{"compound": "Ti6CoPt", "space_group": "I4/mmm", "method": "HSE06", "remark": "doubtful: it includes the strain energy of another functional's geometry", "formation energy per atom [eV/atom]": -0.26}
{"compound": "C12H8N2Te4", "space_group": "P-1", "method": "r²SCAN+D3(BJ)-ATM", "formation energy per atom [eV/atom]": 0.21}